With r²SCAN+rVV10, we obtain for a surface Mo atom (bonded to 10 Mo, and to Nb and Cl of the adsorbate; 0.1 Å above the adsorbate-free surface's top heavy atom; one of 4 alike) beside reacted NbCl5 (split into Cl2Nb (on Mo) and 3 × Cl (on Mo)) on uncovered (110) face of molybdenum (adsorption density 0.89 nm⁻²) (remark: other products may be lower) a shortest bond length Mo-Mo of 2.63 Å, a longest bond length Mo-Mo of 3.18 Å, a bond length Mo-Nb (to the adsorbate) of 2.58 Å and a bond length Mo-Cl (to the adsorbate) of 2.62 Å.

With DFT-r2SCAN, we obtain for a free-standing 0.67 nm thick (100) film of niobium phosphide in I4₁md, no. 109 (4 atomic layers thick, top surface covered by an ordered nitrogen overlayer at 2.6 atoms nm⁻², T = 300 K, current ∥ [001]) (remark: not checked against measurements; magnetic here, unlike the bulk, perhaps spuriously; functionals differ widely on its moments) a ballistic conductance per width (Fermi level shifted by -0.2 eV) of 1.30 G₀/nm, a ballistic conductance per width (Fermi level shifted by -0.1 eV) of 1.67 G₀/nm, a ballistic conductance per width (Fermi level shifted by +0.1 eV) of 2.14 G₀/nm and a ballistic conductance per width (Fermi level shifted by +0.2 eV) of 1.96 G₀/nm.

With PW6B95-D3(BJ)//ωB97X-D3(BJ), we obtain for the gas-phase reaction MoH2Cp2 + C6H5OH → MoH2(OC6H5)Cp + CpH (second reactant: a molecular model of a phenolic hydroxyl; surface modeled: an oxidised carbon mask, or a resist) (remark: not checked against measurements) a reaction enthalpy at 298 K of 152.5 kJ/mol.

Calculations on the band of the bend of CH bonded to two C and Zr (the 5th highest in wavenumber of 6 such; 2 modes per cell) at the reacting site after the step O-SiMe3* + ZrCp(NMe2)3 → O-Zr(C5H5)(NMe2)2* + SiMe3(NMe2) (earlier: SiMe3(NMe2) binds at O-H and loses NMe2 as HNMe2) on α-cristobalite SiO2(101) with 4.9 single silanols per nm² (1.6 nm² cell) with r²SCAN+rVV10 (remark: such values missed their lab check in r2SCAN+rVV10; the product may have lower forms) yield a harmonic wavenumber of the band's lowest mode of 905 cm-1 and a harmonic wavenumber of the band's highest mode of 914 cm-1.

Calculations on F⁻ attack on a GeH₂(SiH₃)-OH cluster representing SiGe with Ge–O bond rupture in aqueous medium (3 additional explicit water molecules, 1 M etchant, associative mechanism) with DLPNO-CCSD(T)/CBS//B3LYP-D4 plus ωB97M-V/SMD solvation (remark: this method missed its lab check) yield a Gibbs energy of the intermediate relative to the separated reactants (adduct, 25 °C) of 54.5 kJ/mol and a Gibbs energy of the product complex relative to the separated reactants (25 °C) of 86.4 kJ/mol.

Calculations on a Ge–Nb defect pair (Ge_Zr–Nb_Zr) in m-zirconium dioxide (charge -1, atom: O with 1 Nb at 1.95 Å and 2 Zr at 2.16 to 2.25 Å, 1.9 Å from the defect) with DFT-r2SCAN yield a Bader charge of O (ground state) of -1.24 e and a change in the Bader charge of O (from the perfect crystal) of 0.12 e.

With harmonic transition-state theory on RPBE//rev-vdW-DF2, we obtain for Al(CH₃)₂Cl(ad) → Al(CH₃)₂(ad) + Cl(ad) on Al/Rh-terminated RhAl(110) precovered with 11.9 × 10¹⁴ F atoms/cm² (simulation cell of 1.01 nm² in the surface plane) (remark: the layer has a lower arrangement that the search missed; the surface itself rearranges; may include a further rebuilding of the surface; any barrier to entering the layer is left out; may be too fast, as any rise to the separated fragments isn't counted) a log10 of the reaction probability per collision from the gas (300 °C, if the layer doesn't block it) of -6.4.

Calculations on gaseous SiF2(OtBu) (name: (tert-butoxo)difluorosilicon) with G0W0@ωB97X-D3(BJ)//ωB97X-D3(BJ) (remark: not checked against measurements) yield a binding energy of occupied level 25 (counted from the highest, with levels of like energy grouped) of 31.6 eV, a binding energy of occupied level 26 (counted from the highest, with levels of like energy grouped) of 37.1 eV and a binding energy of occupied level 27 (counted from the highest, with levels of like energy grouped) of 37.6 eV.

With B3LYP-D4/C-PCM, we obtain for the transition state in the aqueous oxidation of the Si-Ge bond of SiH(GeH3)2-GeH3 (a cluster model of SiGe) by H2O2 with HCl (3 further explicit waters, etchant at 1 mol/L, its parts already together, one-step oxidation; at this point: Si-O forms, Ge-O forms, Si-Ge breaks, O-O breaks and 2 H transfers) a Si-Ge distance (bond to the leaving group) of 2.460 Å, a magnitude of the imaginary frequency of 423 cm-1, a Si-O distance (forming bond) of 1.928 Å and an angle between the forming bond and the bond to the leaving group of 75 degrees.

Calculations on an adlayer of AlF on Ir(100) (1.19 nm² cell) with rev-vdW-DF2 yield a work function (13.4 per nm²) of 5.26 eV and a mean Bader charge per adsorbate (13.4 per nm²) of 1.36 e.

With HISS, we obtain for As_2O≡Ga• near Al₂O₃ on cation-terminated In₀.₅Ga₀.₅As(001) (0.5 Å into the In0.5Ga0.5As from interface 2, the lower cation-terminated (001) face of In0.5Ga0.5As against Al2O3, total charge 0, reaction: Ga-Cl + H2O → Ga-OH + HCl) (remark: one path at one site in one model; not checked against measurements) a forward barrier of 1.68 eV, a reverse barrier of 0.10 eV and a reaction energy (final less initial state) of 1.58 eV.

With PBEsol on HSE06 geometries, we obtain for C on O's site next to interstitial Li in monoclinic HfO2 in P21/c (charge 0, spin 1/2, on the O site with 4 Hf at a mean 2.20 Å, about C1 symmetry, nucleus: O with 3 Hf at 2.04 to 2.15 Å, 2.9 Å from the atom with the most spin) (remark: the sign means little, as η is near 1) a quadrupole coupling eQVzz/h of ¹⁷O of -0.52 MHz.

With DFT-r2SCAN, we obtain for the Ge-O pair (Ge on Si's site and O off-centre on a vacant Ni site) in NiSi in Pnma (MnP type structure, 96-site supercell, 2.95 Å apart, on lattice sites 2.26 Å apart, sharing no host neighbours, O beside 3 Si) a shortest O-Si distance of 1.74 Å and a displacement of O off the lattice site of 1.15 Å.

With rev-vdW-DF2//r²SCAN+rVV10, we obtain for the reaction H2 → H* + H* (dissociative adsorption) on W(110), with half a layer of O in threefold hollows (2×1) (1.13 nm² cell) (remark: not checked against measurements) an adsorption energy before reaction (negative if bound) of -0.05 eV and a reaction energy (from the separated reactants to the product) of -0.89 eV.

With r²SCAN on r²SCAN+rVV10 geometries, we obtain for a C atom (bonded to H, 2 C and Ru, and to Ru of the surface) of intact adsorbed (2,4-dimethylpentadienyl)(ethylcyclopentadienyl)ruthenium on bare RuAl(110) (coverage 1.00 per nm²) (remark: partly dissociated, with a bond stretched by over 18%) a Bader charge of C (ground state) of -0.28 e, a Bader charge of C (with the core hole, counting its charge) of -1.20 e and an adsorbate's gain of Bader electrons with the core hole (which overstates the charge transfer) of 0.83.

With DFT-HSE06, we obtain for a Si–H defect pair (Si_Al–Hᵢ) in theta-aluminum oxide (charge +1, spin 1/2, on the Al site with 4 O at a mean 1.77 Å, about C1 symmetry, nucleus: O with 1 Si at 1.66 Å and 2 Al at 1.91 to 1.96 Å, 2.16 Å from the atom with the most spin) (remark: this charge is never the stable one) an isotropic ¹⁷O hyperfine coupling a of -53.7 MHz, an axial ¹⁷O hyperfine coupling b (A∥ = a + 2b) of -10.0 MHz, a net spin on the atom (in its Voronoi cell) of 0.057 electrons, a net s spin on the atom (in its PAW sphere) of 0.006 electrons and a net p spin on the atom (in its PAW sphere) of 0.045 electrons.

With RPBE on rescaled rev-vdW-DF2 geometries, we obtain for substitutional Sc at the Mo site 4.1 Å below the Si-terminated Mo₃Si(110) surface (remark: the same calculation in rev-vdW-DF2 missed its lab check on pure metals) a substitution energy (Sc taken from solid Sc, Mo returned to solid Mo) of 0.11 eV.

With r²SCAN on HSE06 geometries, we obtain for a Mn dopant on a La site in A-lanthana (charge 0, spin 2, about C1 symmetry, nucleus: O with 1 Mn at 1.93 Å and 3 La at 2.40 to 2.43 Å, 1.93 Å from the atom with the most spin) (remark: in a test radical the isotropic part was over 25% off the all-electron value) an isotropic ¹⁷O hyperfine coupling a of -1.72 MHz and an axial ¹⁷O hyperfine coupling b (A∥ = a + 2b) of 1.99 MHz.

Calculations on the reaction Sc(Me-amd)Cp2* → ScCp2* + Me-amd* on Al/Sc-terminated Al3Sc(111) precovered with 10.3 Sc per nm² (2.03 nm² cell, Me-amd: N,N'-dimethylacetamidinate) with rev-vdW-DF2 (remark: this method missed its lab check on clean surfaces' barriers; the program warned about an electronic state; an adsorbate's ring lies on the surface, and has nearly left its metal; an adsorbed state may be short-lived; it may split as it lands; the barrier may be far too high, as the path may not begin at the reactant's lowest pose) yield an activation barrier from the adsorbed reactant of 1.12 eV.

Calculations on Ti_5 cluster on β-Si₃N₄(10-10) with 4.5 NH₂ and 4.5 NH groups per nm² with r²SCAN+rVV10 (remark: this method missed its lab check; reactions weren't searched for, so a lower one may exist) yield an energy of a form that breaks surface bonds, relative to the lowest intact form of -4.42 eV.

Calculations on the second intermediate (INT2) in Si-N bond cleavage by H₂PO₄⁻(aq) in silicon nitride represented by the cluster Si(NH₂)F₂-NHSiH₃ (3 further explicit waters, etchant at 1 mol/L, associative path; at this point: adduct) with ωB97M-V/SMD//B3LYP-D4 yield a Si-N Wiberg bond order (bond to the leaving group) of 0.68, an intrinsic atomic orbital charge on the central Si of 1.85 e and an intrinsic atomic orbital charge on the leaving N of -1.20 e.

Calculations on a surface Si atom (bonded to 3 Si, and to C of the adsorbate; 1.2 Å below the adsorbate-free surface's top heavy atom) beside reacted acetic acid (inserted into a surface Si-Si bond) on bare Si(111), with adatoms and rest atoms (2×2) (adsorption density 0.65 nm⁻²) with r²SCAN+rVV10 (remark: the real surface's full reconstruction is left out; other products may be lower) yield a shortest bond length Si-Si of 2.38 Å, a longest bond length Si-Si of 2.41 Å and a bond length Si-C (to the adsorbate) of 2.00 Å.

With r²SCAN+rVV10, we obtain for the etch step (*Ge)2GeH2 → the surface without it + GeH2(g) (GeH2 leaving; once the site has reacted with 1 H2) on dimerized Ge(100)-(2×1) with one terminal Ge-H bond per dimer atom (periodic slab with a lateral area of 1.28 nm²) a zero-point correction to the reaction energy (to the separated products) of -0.16 eV.

With DFT-HSE06, we obtain for C on O's site next to W on Hf's site in HfZrO4 in Pc (polar orthorhombic phase, Hf and Zr in alternate (001) planes, charge -1, spin 1/2, on the O site with 1 Hf and 2 Zr at a mean 2.11 Å, about C1 symmetry, nucleus: O with 1 Hf at 2.04 Å, 1 W at 2.09 Å and 1 Zr at 2.11 Å, 2.09 Å from the atom with the most spin) an isotropic ¹⁷O hyperfine coupling a of -1.40 MHz, an axial ¹⁷O hyperfine coupling b (A∥ = a + 2b) of -5.23 MHz, a quadrupole coupling eQVzz/h of ¹⁷O of -2.40 MHz, a field-gradient asymmetry η of 0.84, a net spin on the atom (in its Voronoi cell) of 0.051 electrons and a net p spin on the atom (in its PAW sphere) of 0.016 electrons.